First-principles data

At the PBEsol level, the (110) face of rock-salt lithium iodide (8.4 Å film) shows an electron affinity of 2.12 eV. Experiment gives LiI (Fm-3m) an electron affinity of 1.4 eV.
According to r²SCAN+D3(BJ), the (100) face of In3P2Sb (I-4m2, tetragonal) (8.8 Å film) has an ionization energy of 4.93 eV.
At the r2SCAN level, the (100) face of ordered GaP0.5As0.5 (Pmn21, orthorhombic) (7.9 Å film) shows an electron affinity of 4.06 eV.
According to r²SCAN+D4, a neutral Se-on-S antisite (site 3 of 4) in Cd3Hg2S4Se (Cm) (30-atom cell, from the pure elements) (remark: doubtful: it includes the strain energy of another functional's geometry) has a formation energy of 0.02 eV.
According to r2SCAN, the (001) face of CsSeO4 (I41/amd, tetragonal) (14.6 Å film) has a surface energy of 0.13 J/m².
At the PBEsol level, ordered Ta0.5Nb0.5N (P-6m2, hexagonal) shows a lattice constant a of 2.928 Å, a lattice constant c of 5.729 Å, a density of 11.78 g/cm³, a mean distance to the nearest neighbour of 2.213 Å and a shortest distance between two atoms of 2.211 Å.
According to PBE+D3(BJ), a two-dimensional (2D) nanosheet of NbWTe4 (Cm, monoclinic) (2 layers) has a work function of 4.95 eV.
At the PBEsol level, the (110) surface of B2 ScCd (Pm-3m) (12.3 Å film) shows a mean distance to the nearest neighbour of 3.001 Å, a distance between the film's outermost nuclei of 9.832 Å and a shortest distance between two atoms of 2.984 Å.
According to PET-OMAD-S (machine-learned potential), the (100) face of orthorhombic bismuth selenide (5.8 Å film) has a surface energy of 0.12 J/m².
According to rev-vdW-DF2, an I-for-Te substitution (next to 3 W) in TaWSe2Te2 (P3m1, trigonal) (12.5% I) has a density of states within about 0.4 eV of the Fermi level of 0.473 states/eV per atom.
At the PBEsol level, the (101) surface of CuO (P42/mmc) (7.7 Å film) (remark: doubtful: it includes the strain energy of another functional's geometry) shows a surface energy of 1.11 J/m².
According to PET-OMat-S (machine-learned potential), the (10-10) face of VMoN2 (P-3m1, trigonal) (4.9 Å film) has a surface energy of 1.80 J/m².
At the PET-OMAD-S (machine-learned potential) level, the (11-20) face of 2H-germanium (6.0 Å film, hydrogen-capped) shows a surface energy relative to the bulk and H2 molecules of 0.324 J/m².
At the LDA level, a sheet of r-BN (R3m) (2 layers) (remark: doubtful) shows an electron affinity of 1.66 eV. Experiment gives BN (cubic, F-43m) an electron affinity of -0.3 eV.
At the r2SCAN level, Ti4HfCN4 (R3m, rhombohedral) shows a density of states within about 0.4 eV of the Fermi level of 0.368 states/eV per atom.
According to PBEsol, a Cd-for-Al substitution (next to 1 Ag and 4 Al) in La2AuAgAl6 (Cmm2, orthorhombic) (1 in 18) has a substitution energy of 0.57 eV.
At the optB86b-vdW level, δ′-NbN (P63/mmc) shows a density of states within about 0.4 eV of the Fermi level of 0.207 states/eV per atom.
According to PBE, the (110) face of YScInN3 (I4mm, tetragonal) (7.1 Å film) has an electron affinity of 2.99 eV.
At the PBE level, MgZnSi2O6 (R3, rhombohedral) shows a calculated band gap of 4.37 eV.
According to PBEsol, the (11-20) face of HfNbCN (R3m, rhombohedral) (9.6 Å film) (remark: doubtful) has a density of states within about 0.2 eV of the Fermi level of 0.278 states/eV per atom.
At the LDA level, a neutral H interstitial in CsCl-type potassium bromide (32-atom cell) shows a calculated gap between filled and empty levels of 1.137 eV.
According to RPBE, a Ca-for-La substitution in LiLaSb2 (P4/nmm, tetragonal) (1 in 8) (remark: doubtful: it includes the strain energy of another functional's geometry) has a substitution energy of 1.12 eV.
According to WC, Sr6Ca5La3 (Pm, monoclinic) has a formation energy of 0.08 eV per atom.
At the PBE level, a Si-for-Al substitution in a sheet of aluminum chloride (1 in 8) shows an ionization energy of 5.29 eV.
According to HSE06@PBE, the (11-20) surface of CsBiF6 (R-3) (4.0 Å film) has an ionization energy of 11.28 eV.
According to PBEsol, the (100) face of ordered HfGe0.5Si1.5 (C2, monoclinic) (8.8 Å film) has a mean distance to the nearest neighbour of 2.608 Å, a distance between the film's outermost nuclei of 6.688 Å and a shortest distance between two atoms of 2.554 Å.
According to PET-MAD-S 1.6 (machine-learned potential), the (010) face of W2Mo (Cmmm, orthorhombic) (9.5 Å film) has a surface energy of 3.85 J/m².
At the PBE level, the (11-20) surface of Ga3Al2As2Sb3 (R3m) (4.3 Å film) shows an ionization energy of 5.08 eV.
According to PBE, the (100) surface of monoclinic GaAlO3 (C2/m) (17.5 Å film) has an electron affinity of 3.65 eV.
According to vdW-DF-C09, a sheet of GaS (R-3m) (2 layers) has an ionization energy of 5.83 eV. In the lab, GaS (P63/mmc) shows an ionisation energy of 6.5 eV.
According to LDA, GeSc2Se2Te2 (R3m) has a density of states within about 0.4 eV of the Fermi level of 0.238 states/eV per atom.
At the PBEsol level, the (010) face of demicheleite-(I) (bismuth sulfoiodide) (8.4 Å film) shows an ionization energy of 6.03 eV. In experiments on BiSI (Pnma), the ionisation energy is 6.1 eV (approximate; BiOI contamination observed on sample surface).